Simulation summary

Task: estimate the r²SCAN result for Rh2O3(II)-type Ga$_{2}$O$_{3}$.
Answer: density 6.586 g/cm^3, average nearest-neighbour interatomic distance 1.941 Å, lattice parameter a 7.363 Å, b-axis lattice constant 5.011 Å, cell parameter along the c axis 5.124 Å and ⟨d$_{NN}$⟩ (Ga site, 6-fold coordination) 2.012 Å
When Ga2O3 (α, R-3c) is measured, the density is 6.46 g/cm³.

Q: What does PBE+D3(BJ) give for HfSSe (P-6m2)?
A: The ΔH$_{f}$ is -1.3 eV per atom.

Q: What does DFT-LDA give for ScB$_{3}$N$_{4}$ (Pmm2)?
A: The electronic density of states near the Fermi level (within about 0.2 eV) is 0.114 states/eV per atom.

Task: estimate the r²SCAN+rVV10 result for Mg₃SSeTe (P3m1) (-1% strain applied along the [112̄0] axis).
Answer: electron band mass 0.23 m0

Q: What does r²SCAN give for Hf$_{3}$TiO$_{8}$ (I$\bar{4}$2m) (+2.4% [110] uniaxial strain)?
A: The calculated E$_{g}$ is 3.8 eV.

Task: estimate the DFT-LDA result for Ge$_{7}$SiC$_{8}$ (P3m1) (biaxial ε$_{∥}$ = -0.8%, (0001) plane).
Answer: calculated E$_{g}$ 0.0 eV

Q: What does WC give for Al$_{2}$PAs (R3m) (biaxial ε$_{∥}$ = +2.4%, (0001) plane)?
A: The calculated direct band gap is 1.704 eV.

Task: estimate the HSE06@PBE result for SnZnBeGeP₄ (I4̄).
Answer: calculated direct band gap 1.893 eV